Calculated properties

## MgY in P-6m2
PBEsol results
theoretical band gap Eg: 0.00 eV